Calculated properties

When Li$_2$PbGeSe$_4$ in I$\bar{4}$2m is calculated with HSE06, the calculated band gap is 2.4 eV. We ran HSE06 on C$_5$H$_6$ClN$_3$O in P2$_1$/c and found that its calculated band gap is 4.4 eV.